Relaxed structures from a DFT study of HCHO adsorbed on Ir(111) precovered with 1.9 (EtCp) per nm²

They can include metastable forms and reference structures, such as a clean host or a free molecule. Learned potentials proposed many of the starting structures, and made any amorphous part.

A slab (C22H29Ir150O), relaxed in rev-vdW-DF2 with the first 100 atoms held:
202
Lattice="13.643 0 0 -6.8215 11.8152 0 0 0 30" pbc="T T F"
Ir 1.364 0.788 6
Ir 4.093 0.788 6
Ir 6.821 0.788 6
Ir 9.55 0.788 6
Ir 12.279 0.788 6
Ir 0 3.151 6
Ir 2.729 3.151 6
Ir 5.457 3.151 6
Ir 8.186 3.151 6
Ir 10.914 3.151 6
Ir -1.364 5.514 6
Ir 1.364 5.514 6
Ir 4.093 5.514 6
Ir 6.822 5.514 6
Ir 9.55 5.514 6
Ir -2.729 7.877 6
Ir 0 7.877 6
Ir 2.729 7.877 6
Ir 5.457 7.877 6
Ir 8.186 7.877 6
Ir -4.093 10.24 6
Ir -1.364 10.24 6
Ir 1.364 10.24 6
Ir 4.093 10.24 6
Ir 6.822 10.24 6
Ir 0 0 8.228
Ir 2.729 0 8.228
Ir 5.457 0 8.228
Ir 8.186 0 8.228
Ir 10.914 0 8.228
Ir -1.364 2.363 8.228
Ir 1.364 2.363 8.228
Ir 4.093 2.363 8.228
Ir 6.822 2.363 8.228
Ir 9.55 2.363 8.228
Ir -2.729 4.726 8.228
Ir 0 4.726 8.228
Ir 2.729 4.726 8.228
Ir 5.457 4.726 8.228
Ir 8.186 4.726 8.228
Ir -4.093 7.089 8.228
Ir -1.364 7.089 8.228
Ir 1.364 7.089 8.228
Ir 4.093 7.089 8.228
Ir 6.821 7.089 8.228
Ir -5.457 9.452 8.228
Ir -2.729 9.452 8.228
Ir 0 9.452 8.228
Ir 2.729 9.452 8.228
Ir 5.457 9.452 8.228
Ir 0 1.575 10.456
Ir 2.729 1.575 10.456
Ir 5.457 1.575 10.456
Ir 8.186 1.575 10.456
Ir 10.914 1.575 10.456
Ir -1.364 3.938 10.456
Ir 1.364 3.938 10.456
Ir 4.093 3.938 10.456
Ir 6.822 3.938 10.456
Ir 9.55 3.938 10.456
Ir -2.729 6.301 10.456
Ir 0 6.301 10.456
Ir 2.729 6.301 10.456
Ir 5.457 6.301 10.456
Ir 8.186 6.301 10.456
Ir -4.093 8.665 10.456
Ir -1.364 8.665 10.456
Ir 1.364 8.665 10.456
Ir 4.093 8.665 10.456
Ir 6.821 8.665 10.456
Ir -5.457 11.027 10.456
Ir -2.729 11.027 10.456
Ir 0 11.027 10.456
Ir 2.729 11.027 10.456
Ir 5.457 11.027 10.456
Ir 1.364 0.788 12.684
Ir 4.093 0.788 12.684
Ir 6.821 0.788 12.684
Ir 9.55 0.788 12.684
Ir 12.279 0.788 12.684
Ir 0 3.151 12.684
Ir 2.729 3.151 12.684
Ir 5.457 3.151 12.684
Ir 8.186 3.151 12.684
Ir 10.914 3.151 12.684
Ir -1.364 5.514 12.684
Ir 1.364 5.514 12.684
Ir 4.093 5.514 12.684
Ir 6.822 5.514 12.684
Ir 9.55 5.514 12.684
Ir -2.729 7.877 12.684
Ir 0 7.877 12.684
Ir 2.729 7.877 12.684
Ir 5.457 7.877 12.684
Ir 8.186 7.877 12.684
Ir -4.093 10.24 12.684
Ir -1.364 10.24 12.684
Ir 1.364 10.24 12.684
Ir 4.093 10.24 12.684
Ir 6.822 10.24 12.684
Ir 5.453 0.005 14.882
Ir 8.185 0 14.9
Ir 13.64 0.003 14.91
Ir -1.352 2.358 14.896
Ir 1.351 2.357 14.912
Ir 4.095 2.381 14.905
Ir 6.822 2.374 14.913
Ir 9.537 2.357 14.903
Ir -2.729 4.729 14.902
Ir 0.007 4.74 14.91
Ir 2.742 4.714 14.91
Ir 5.456 4.723 14.919
Ir 8.173 4.712 14.908
Ir -4.089 7.085 14.899
Ir -1.361 7.088 14.913
Ir 1.352 7.081 14.897
Ir 4.097 7.084 14.9
Ir 6.815 7.083 14.904
Ir -2.714 9.44 14.907
Ir -0.013 9.436 14.897
Ir -5.459 9.457 14.901
Ir 2.729 9.473 14.924
Ir 5.458 9.466 14.905
Ir -4.106 11.812 14.901
Ir 4.089 11.799 14.929
Ir 5.456 1.537 17.043
Ir 10.919 1.62 17.027
Ir -1.361 3.924 17.046
Ir 2.713 6.311 17.045
Ir -4.111 8.669 17.048
Ir 1.381 8.669 17.041
Ir -0.047 11.026 17.04
Ir 2.75 1.579 17.055
Ir 1.369 3.943 17.068
Ir 9.556 3.93 17.073
Ir -2.754 6.286 17.144
Ir 8.206 6.316 17.053
Ir 6.831 8.642 17.056
Ir 4.082 8.655 17.066
Ir -2.724 11.039 17.065
Ir 8.215 1.551 17.17
Ir 5.451 6.343 17.171
Ir -5.431 11.014 17.153
Ir 2.71 11.026 17.154
Ir 5.455 11.009 17.248
Ir 0.022 1.598 17.27
Ir 4.072 3.944 17.276
Ir 6.85 3.936 17.269
Ir 0.011 6.292 17.274
Ir -1.373 8.694 17.324
O 2.36 11.448 19.111
C 8.58 0.888 19.157
C 5.443 5.778 19.231
C -2.251 6.539 19.189
C -5.912 11.3 19.211
C 0.696 0.974 19.26
C -0.711 1.271 19.31
C 4.727 3.47 19.314
C 6.214 3.488 19.308
C 4.269 4.833 19.273
C 6.636 4.86 19.252
C -0.871 5.968 19.261
C 0.089 7.037 19.317
C -2.054 8.018 19.302
C 6.339 10.738 19.254
C 5.371 11.795 19.302
C -0.652 8.338 19.403
H 4.118 8.366 19.49
H 9.246 1.635 19.638
H 7.609 0.833 19.686
H 1.466 1.633 19.67
H -0.685 4.965 19.65
H 3.307 5.147 19.681
H 7.588 5.213 19.657
H -2.837 8.656 19.712
H 6.156 9.739 19.654
H -1.363 11.099 19.741
H 4.356 11.688 19.691
H -1.139 2.171 19.752
H 4.169 2.642 19.754
H 6.795 2.688 19.764
H -3.022 6.083 19.823
H 1.082 6.945 19.762
H 0.855 9.834 19.803
H -4.837 9.627 19.999
H -3.917 11.136 19.987
H 6.414 7.472 20.103
C -4.913 10.712 20.195
C 5.505 6.874 20.294
C -0.061 9.43 20.267
C 4.293 7.789 20.422
H 3.369 7.227 20.628
C -1.007 10.568 20.64
H 4.432 8.512 21.241
H 0.272 8.927 21.197
H -1.886 10.202 21.192
H 5.668 6.37 21.27
H -0.488 11.295 21.282
C -5.303 10.956 21.659
H 1.459 0.216 21.884
H 7.359 10.512 21.891
H -4.563 10.511 22.34

A slab (C22H29Ir150O), relaxed in rev-vdW-DF2 with the first 100 atoms held:
202
Lattice="13.643 0 0 -6.8215 11.8152 0 0 0 30" pbc="T T F"
Ir 1.364 0.788 6
Ir 4.093 0.788 6
Ir 6.821 0.788 6
Ir 9.55 0.788 6
Ir 12.279 0.788 6
Ir 0 3.151 6
Ir 2.729 3.151 6
Ir 5.457 3.151 6
Ir 8.186 3.151 6
Ir 10.914 3.151 6
Ir -1.364 5.514 6
Ir 1.364 5.514 6
Ir 4.093 5.514 6
Ir 6.822 5.514 6
Ir 9.55 5.514 6
Ir -2.729 7.877 6
Ir 0 7.877 6
Ir 2.729 7.877 6
Ir 5.457 7.877 6
Ir 8.186 7.877 6
Ir -4.093 10.24 6
Ir -1.364 10.24 6
Ir 1.364 10.24 6
Ir 4.093 10.24 6
Ir 6.822 10.24 6
Ir 0 0 8.228
Ir 2.729 0 8.228
Ir 5.457 0 8.228
Ir 8.186 0 8.228
Ir 10.914 0 8.228
Ir -1.364 2.363 8.228
Ir 1.364 2.363 8.228
Ir 4.093 2.363 8.228
Ir 6.822 2.363 8.228
Ir 9.55 2.363 8.228
Ir -2.729 4.726 8.228
Ir 0 4.726 8.228
Ir 2.729 4.726 8.228
Ir 5.457 4.726 8.228
Ir 8.186 4.726 8.228
Ir -4.093 7.089 8.228
Ir -1.364 7.089 8.228
Ir 1.364 7.089 8.228
Ir 4.093 7.089 8.228
Ir 6.821 7.089 8.228
Ir -5.457 9.452 8.228
Ir -2.729 9.452 8.228
Ir 0 9.452 8.228
Ir 2.729 9.452 8.228
Ir 5.457 9.452 8.228
Ir 0 1.575 10.456
Ir 2.729 1.575 10.456
Ir 5.457 1.575 10.456
Ir 8.186 1.575 10.456
Ir 10.914 1.575 10.456
Ir -1.364 3.938 10.456
Ir 1.364 3.938 10.456
Ir 4.093 3.938 10.456
Ir 6.822 3.938 10.456
Ir 9.55 3.938 10.456
Ir -2.729 6.301 10.456
Ir 0 6.301 10.456
Ir 2.729 6.301 10.456
Ir 5.457 6.301 10.456
Ir 8.186 6.301 10.456
Ir -4.093 8.665 10.456
Ir -1.364 8.665 10.456
Ir 1.364 8.665 10.456
Ir 4.093 8.665 10.456
Ir 6.821 8.665 10.456
Ir -5.457 11.027 10.456
Ir -2.729 11.027 10.456
Ir 0 11.027 10.456
Ir 2.729 11.027 10.456
Ir 5.457 11.027 10.456
Ir 1.364 0.788 12.684
Ir 4.093 0.788 12.684
Ir 6.821 0.788 12.684
Ir 9.55 0.788 12.684
Ir 12.279 0.788 12.684
Ir 0 3.151 12.684
Ir 2.729 3.151 12.684
Ir 5.457 3.151 12.684
Ir 8.186 3.151 12.684
Ir 10.914 3.151 12.684
Ir -1.364 5.514 12.684
Ir 1.364 5.514 12.684
Ir 4.093 5.514 12.684
Ir 6.822 5.514 12.684
Ir 9.55 5.514 12.684
Ir -2.729 7.877 12.684
Ir 0 7.877 12.684
Ir 2.729 7.877 12.684
Ir 5.457 7.877 12.684
Ir 8.186 7.877 12.684
Ir -4.093 10.24 12.684
Ir -1.364 10.24 12.684
Ir 1.364 10.24 12.684
Ir 4.093 10.24 12.684
Ir 6.822 10.24 12.684
Ir 5.469 0.004 14.925
Ir 1.371 2.334 14.939
Ir -1.351 2.357 14.897
Ir 4.094 2.372 14.872
Ir 6.805 2.358 14.932
Ir 9.546 2.371 14.903
Ir 0.001 4.721 14.881
Ir 2.732 4.721 14.9
Ir 5.467 4.708 14.92
Ir 8.185 4.719 14.911
Ir 10.894 4.707 14.912
Ir -1.362 7.096 14.895
Ir 1.366 7.112 14.913
Ir 4.095 7.089 14.887
Ir 6.826 7.081 14.905
Ir 9.542 7.08 14.898
Ir -2.727 9.45 14.885
Ir 2.716 9.445 14.899
Ir -5.456 9.47 14.916
Ir 0.002 9.454 14.911
Ir 5.46 9.459 14.903
Ir -6.817 11.813 14.917
Ir -4.104 11.806 14.914
Ir 1.352 11.808 14.911
Ir 4.095 11.81 14.903
Ir 8.2 1.563 17.045
Ir 10.902 1.578 17.044
Ir 0.002 6.268 17.047
Ir -2.751 10.988 17.031
Ir 2.751 11.036 17.046
Ir 2.769 1.596 17.062
Ir 5.424 1.598 17.104
Ir -1.347 3.948 17.061
Ir 1.339 3.969 17.059
Ir -2.706 6.314 17.05
Ir 2.735 6.308 17.071
Ir 5.432 6.329 17.056
Ir 4.097 8.648 17.068
Ir 6.813 8.639 17.057
Ir -4.081 8.656 17.064
Ir 4.068 3.986 17.161
Ir 8.201 6.325 17.152
Ir -1.378 8.643 17.152
Ir -0.001 11.04 17.247
Ir 5.439 11.001 17.158
Ir -0.008 1.6 17.259
Ir 6.816 3.944 17.255
Ir 9.592 3.947 17.299
Ir 1.377 8.632 17.333
Ir -5.448 10.994 17.334
O 4.065 1.771 18.858
C 4 3.174 19.094
C 8.225 5.715 19.195
C -0.884 8.983 19.195
C -0.706 10.469 19.245
C 5.942 11.309 19.202
C 1.438 0.065 19.338
C 12.906 0.98 19.259
C 0.655 1.331 19.305
C 8.913 3.428 19.318
C 7.427 3.457 19.297
C 7.02 4.837 19.254
C 9.404 4.784 19.32
C 1.449 9.497 19.344
C 0.697 10.781 19.299
C 0.502 8.409 19.357
C 7.343 10.769 19.362
H 2.647 6.481 19.545
H 12.106 1.619 19.639
H 3.047 3.422 19.594
H 6.068 5.211 19.637
H 0.113 6.313 19.617
H -4.117 8.86 19.554
H -1.488 11.135 19.619
H 1.041 2.253 19.743
H 6.835 2.647 19.729
H 4.85 3.49 19.718
H -2.664 6.195 19.695
H 7.018 8.67 19.691
H 1.109 11.698 19.726
H 2.442 0.049 19.763
H 9.459 2.591 19.759
H 8.226 6.601 19.842
H -1.661 8.557 19.845
H 2.443 9.44 19.79
H 5.171 10.858 19.841
H -2.181 4.508 19.874
C -3.006 5.212 20.077
C 0.653 7.128 20.145
C 7.545 9.515 20.18
C 2.07 6.68 20.47
C -4.655 9.137 20.483
H 2.62 7.441 21.046
H -4.104 9.967 20.953
H 2.055 5.75 21.058
H 0.095 7.287 21.091
H 7.007 9.688 21.134
H -4.611 8.278 21.17
C 10.369 5.297 21.587
H 9.553 5.999 21.814
H 10.087 4.313 21.991
H -2.374 5.64 22.12

A slab (C22H29Ir150O), relaxed in rev-vdW-DF2 with the first 100 atoms held:
202
Lattice="13.643 0 0 -6.8215 11.8152 0 0 0 30" pbc="T T F"
Ir 1.364 0.788 6
Ir 4.093 0.788 6
Ir 6.821 0.788 6
Ir 9.55 0.788 6
Ir 12.279 0.788 6
Ir 0 3.151 6
Ir 2.729 3.151 6
Ir 5.457 3.151 6
Ir 8.186 3.151 6
Ir 10.914 3.151 6
Ir -1.364 5.514 6
Ir 1.364 5.514 6
Ir 4.093 5.514 6
Ir 6.822 5.514 6
Ir 9.55 5.514 6
Ir -2.729 7.877 6
Ir 0 7.877 6
Ir 2.729 7.877 6
Ir 5.457 7.877 6
Ir 8.186 7.877 6
Ir -4.093 10.24 6
Ir -1.364 10.24 6
Ir 1.364 10.24 6
Ir 4.093 10.24 6
Ir 6.822 10.24 6
Ir 0 0 8.228
Ir 2.729 0 8.228
Ir 5.457 0 8.228
Ir 8.186 0 8.228
Ir 10.914 0 8.228
Ir -1.364 2.363 8.228
Ir 1.364 2.363 8.228
Ir 4.093 2.363 8.228
Ir 6.822 2.363 8.228
Ir 9.55 2.363 8.228
Ir -2.729 4.726 8.228
Ir 0 4.726 8.228
Ir 2.729 4.726 8.228
Ir 5.457 4.726 8.228
Ir 8.186 4.726 8.228
Ir -4.093 7.089 8.228
Ir -1.364 7.089 8.228
Ir 1.364 7.089 8.228
Ir 4.093 7.089 8.228
Ir 6.821 7.089 8.228
Ir -5.457 9.452 8.228
Ir -2.729 9.452 8.228
Ir 0 9.452 8.228
Ir 2.729 9.452 8.228
Ir 5.457 9.452 8.228
Ir 0 1.575 10.456
Ir 2.729 1.575 10.456
Ir 5.457 1.575 10.456
Ir 8.186 1.575 10.456
Ir 10.914 1.575 10.456
Ir -1.364 3.938 10.456
Ir 1.364 3.938 10.456
Ir 4.093 3.938 10.456
Ir 6.822 3.938 10.456
Ir 9.55 3.938 10.456
Ir -2.729 6.301 10.456
Ir 0 6.301 10.456
Ir 2.729 6.301 10.456
Ir 5.457 6.301 10.456
Ir 8.186 6.301 10.456
Ir -4.093 8.665 10.456
Ir -1.364 8.665 10.456
Ir 1.364 8.665 10.456
Ir 4.093 8.665 10.456
Ir 6.821 8.665 10.456
Ir -5.457 11.027 10.456
Ir -2.729 11.027 10.456
Ir 0 11.027 10.456
Ir 2.729 11.027 10.456
Ir 5.457 11.027 10.456
Ir 1.364 0.788 12.684
Ir 4.093 0.788 12.684
Ir 6.821 0.788 12.684
Ir 9.55 0.788 12.684
Ir 12.279 0.788 12.684
Ir 0 3.151 12.684
Ir 2.729 3.151 12.684
Ir 5.457 3.151 12.684
Ir 8.186 3.151 12.684
Ir 10.914 3.151 12.684
Ir -1.364 5.514 12.684
Ir 1.364 5.514 12.684
Ir 4.093 5.514 12.684
Ir 6.822 5.514 12.684
Ir 9.55 5.514 12.684
Ir -2.729 7.877 12.684
Ir 0 7.877 12.684
Ir 2.729 7.877 12.684
Ir 5.457 7.877 12.684
Ir 8.186 7.877 12.684
Ir -4.093 10.24 12.684
Ir -1.364 10.24 12.684
Ir 1.364 10.24 12.684
Ir 4.093 10.24 12.684
Ir 6.822 10.24 12.684
Ir 5.46 0.002 14.914
Ir 10.922 0 14.901
Ir -1.353 2.375 14.891
Ir 1.365 2.372 14.902
Ir 4.106 2.358 14.908
Ir 6.808 2.354 14.902
Ir 9.545 2.364 14.89
Ir -2.716 4.72 14.901
Ir 0.003 4.721 14.913
Ir 2.714 4.708 14.909
Ir 5.46 4.741 14.907
Ir 8.181 4.747 14.901
Ir -1.36 7.086 14.899
Ir 1.358 7.086 14.899
Ir 4.101 7.077 14.9
Ir 6.82 7.088 14.917
Ir 9.536 7.077 14.914
Ir 8.18 9.447 14.895
Ir -2.728 9.46 14.901
Ir 0.003 9.472 14.911
Ir 2.729 9.477 14.917
Ir 5.463 9.463 14.913
Ir -4.089 11.811 14.907
Ir 1.365 11.802 14.934
Ir 6.816 11.813 14.897
Ir -0.004 1.536 17.042
Ir 2.71 1.579 17.047
Ir 8.217 1.602 17.044
Ir 10.896 1.612 17.041
Ir 6.828 3.924 17.045
Ir -2.74 6.309 17.046
Ir 2.735 6.305 17.046
Ir 4.067 8.635 17.03
Ir -4.076 8.678 17.049
Ir 4.085 3.93 17.059
Ir 9.544 3.926 17.062
Ir -1.368 8.641 17.051
Ir 1.364 8.652 17.069
Ir 6.835 8.686 17.145
Ir -5.475 11.031 17.073
Ir 2.752 11.005 17.14
Ir 0.003 6.322 17.17
Ir -2.755 11.009 17.17
Ir 5.443 11.031 17.212
Ir 5.444 1.598 17.251
Ir -1.398 3.934 17.256
Ir 1.384 3.934 17.302
Ir 5.433 6.288 17.27
Ir 8.213 6.308 17.31
Ir -0.001 10.995 17.301
O 3.249 10.981 19.105
C -0.018 5.682 19.206
C 6.827 8.101 19.194
C 4.636 11.083 19.177
C -2.214 11.34 19.206
C 6.941 0.06 19.312
C 4.777 1.01 19.259
C 6.177 1.335 19.293
C -0.801 3.415 19.294
C 0.686 3.395 19.312
C -1.218 4.79 19.263
C 1.166 4.756 19.325
C 6.039 5.839 19.31
C 7.528 5.818 19.331
C 5.623 7.217 19.263
C 8.009 7.177 19.328
C -0.818 10.78 19.345
H 1.328 8.798 19.505
H 11.765 0.23 19.633
H -4.042 8.584 19.648
H 7.958 0.005 19.708
H 3.993 1.66 19.653
H 6.59 2.252 19.716
H -1.392 2.604 19.721
H -2.172 5.136 19.665
H 2.733 6.167 19.716
H 4.671 7.58 19.658
H -1.186 8.687 19.667
H 5.062 10.237 19.749
H 1.235 2.559 19.751
H 5.452 5.036 19.759
H 8.08 4.987 19.778
H 6.83 8.999 19.825
H 3.212 4.473 19.889
H -0.023 6.561 19.862
H -3.59 6.9 19.918
H -2.981 10.908 19.865
C 2.392 5.183 20.093
C -4.403 7.626 20.076
C -0.631 9.517 20.154
C 0.805 9.1 20.438
H 1.396 9.915 20.878
H 0.832 8.244 21.129
H -1.152 9.699 21.117
C 2.118 5.259 21.601
C 8.961 7.798 21.575
H 1.304 5.963 21.827
H 8.185 8.556 21.757
H 1.831 4.274 21.998
H 8.621 6.852 22.023
H 3.015 5.598 22.141
H -3.77 8.116 22.102

A slab (C22H29Ir150O), relaxed in rev-vdW-DF2 with the first 100 atoms held:
202
Lattice="13.643 0 0 -6.8215 11.8152 0 0 0 30" pbc="T T F"
Ir 1.364 0.788 6
Ir 4.093 0.788 6
Ir 6.821 0.788 6
Ir 9.55 0.788 6
Ir 12.279 0.788 6
Ir 0 3.151 6
Ir 2.729 3.151 6
Ir 5.457 3.151 6
Ir 8.186 3.151 6
Ir 10.914 3.151 6
Ir -1.364 5.514 6
Ir 1.364 5.514 6
Ir 4.093 5.514 6
Ir 6.822 5.514 6
Ir 9.55 5.514 6
Ir -2.729 7.877 6
Ir 0 7.877 6
Ir 2.729 7.877 6
Ir 5.457 7.877 6
Ir 8.186 7.877 6
Ir -4.093 10.24 6
Ir -1.364 10.24 6
Ir 1.364 10.24 6
Ir 4.093 10.24 6
Ir 6.822 10.24 6
Ir 0 0 8.228
Ir 2.729 0 8.228
Ir 5.457 0 8.228
Ir 8.186 0 8.228
Ir 10.914 0 8.228
Ir -1.364 2.363 8.228
Ir 1.364 2.363 8.228
Ir 4.093 2.363 8.228
Ir 6.822 2.363 8.228
Ir 9.55 2.363 8.228
Ir -2.729 4.726 8.228
Ir 0 4.726 8.228
Ir 2.729 4.726 8.228
Ir 5.457 4.726 8.228
Ir 8.186 4.726 8.228
Ir -4.093 7.089 8.228
Ir -1.364 7.089 8.228
Ir 1.364 7.089 8.228
Ir 4.093 7.089 8.228
Ir 6.821 7.089 8.228
Ir -5.457 9.452 8.228
Ir -2.729 9.452 8.228
Ir 0 9.452 8.228
Ir 2.729 9.452 8.228
Ir 5.457 9.452 8.228
Ir 0 1.575 10.456
Ir 2.729 1.575 10.456
Ir 5.457 1.575 10.456
Ir 8.186 1.575 10.456
Ir 10.914 1.575 10.456
Ir -1.364 3.938 10.456
Ir 1.364 3.938 10.456
Ir 4.093 3.938 10.456
Ir 6.822 3.938 10.456
Ir 9.55 3.938 10.456
Ir -2.729 6.301 10.456
Ir 0 6.301 10.456
Ir 2.729 6.301 10.456
Ir 5.457 6.301 10.456
Ir 8.186 6.301 10.456
Ir -4.093 8.665 10.456
Ir -1.364 8.665 10.456
Ir 1.364 8.665 10.456
Ir 4.093 8.665 10.456
Ir 6.821 8.665 10.456
Ir -5.457 11.027 10.456
Ir -2.729 11.027 10.456
Ir 0 11.027 10.456
Ir 2.729 11.027 10.456
Ir 5.457 11.027 10.456
Ir 1.364 0.788 12.684
Ir 4.093 0.788 12.684
Ir 6.821 0.788 12.684
Ir 9.55 0.788 12.684
Ir 12.279 0.788 12.684
Ir 0 3.151 12.684
Ir 2.729 3.151 12.684
Ir 5.457 3.151 12.684
Ir 8.186 3.151 12.684
Ir 10.914 3.151 12.684
Ir -1.364 5.514 12.684
Ir 1.364 5.514 12.684
Ir 4.093 5.514 12.684
Ir 6.822 5.514 12.684
Ir 9.55 5.514 12.684
Ir -2.729 7.877 12.684
Ir 0 7.877 12.684
Ir 2.729 7.877 12.684
Ir 5.457 7.877 12.684
Ir 8.186 7.877 12.684
Ir -4.093 10.24 12.684
Ir -1.364 10.24 12.684
Ir 1.364 10.24 12.684
Ir 4.093 10.24 12.684
Ir 6.822 10.24 12.684
Ir 5.454 0.005 14.883
Ir 8.185 0 14.899
Ir -1.356 2.36 14.89
Ir 1.363 2.356 14.899
Ir 4.095 2.381 14.908
Ir 6.824 2.374 14.914
Ir 9.538 2.356 14.901
Ir -2.728 4.729 14.902
Ir 0.007 4.746 14.913
Ir 2.74 4.714 14.91
Ir 5.457 4.72 14.913
Ir 8.176 4.708 14.908
Ir -4.088 7.086 14.9
Ir -1.36 7.088 14.913
Ir 1.355 7.083 14.898
Ir 4.098 7.085 14.9
Ir 6.817 7.083 14.904
Ir -2.718 9.442 14.904
Ir -0.013 9.434 14.9
Ir -5.458 9.463 14.906
Ir 2.729 9.475 14.925
Ir 5.463 9.465 14.899
Ir -6.821 11.811 14.911
Ir -4.111 11.802 14.913
Ir 4.085 11.794 14.934
Ir 5.463 1.537 17.044
Ir 10.924 1.623 17.031
Ir -1.359 3.915 17.05
Ir 2.716 6.313 17.047
Ir 6.827 8.636 17.048
Ir -4.103 8.665 17.046
Ir 1.388 8.671 17.044
Ir -0.043 11.024 17.041
Ir 2.747 1.58 17.058
Ir 1.366 3.932 17.067
Ir 9.558 3.926 17.075
Ir -2.751 6.281 17.143
Ir 8.208 6.312 17.051
Ir 4.083 8.651 17.064
Ir -2.716 11.036 17.066
Ir 8.216 1.547 17.174
Ir 0.009 1.603 17.15
Ir 5.453 6.333 17.155
Ir 2.72 11.026 17.169
Ir 5.451 11.02 17.234
Ir 4.069 3.937 17.268
Ir 6.851 3.931 17.273
Ir 0.016 6.297 17.281
Ir -1.377 8.692 17.312
Ir -5.432 11.025 17.282
O 2.467 11.501 19.124
C 12.451 0.122 19.237
C 8.586 0.887 19.164
C -0.001 1.038 19.21
C 5.441 5.774 19.213
C -2.243 6.53 19.188
C 1.175 0.1 19.269
C 4.713 3.473 19.311
C 6.203 3.485 19.312
C 4.263 4.838 19.258
C 6.63 4.856 19.261
C -0.846 5.997 19.269
C 0.081 7.096 19.321
C -2.088 8.011 19.291
C 6.053 10.568 19.297
C 7.543 10.551 19.315
C -0.697 8.377 19.394
H 11.475 0.447 19.606
H 2.132 0.43 19.684
H 7.602 0.75 19.654
H 9.172 1.678 19.677
H -0.633 5.008 19.674
H 3.304 5.17 19.664
H 7.584 5.204 19.665
H -2.895 8.634 19.682
H 5.456 9.767 19.733
H -1.588 11.074 19.728
H 4.149 2.652 19.756
H 6.778 2.681 19.769
H -3.003 6.056 19.823
H 1.077 7.035 19.763
H -5.54 9.728 19.761
H 0.728 9.958 19.771
H -0.918 2.799 20.007
H 0.852 2.848 20
H 4.558 7.57 19.991
H 6.328 7.552 20.012
C -0.015 2.192 20.201
C 5.435 6.931 20.201
C -0.159 9.506 20.249
C -1.173 10.584 20.626
H 0.216 9.031 21.178
H -2.01 10.169 21.209
H -0.69 11.359 21.241
C -0.003 1.721 21.662
C 5.415 6.468 21.664
H 0.903 1.138 21.887
H 12.769 1.085 21.881
H 6.294 5.849 21.899
H 4.518 5.869 21.883
H -0.031 2.579 22.35
H 5.418 7.33 22.347
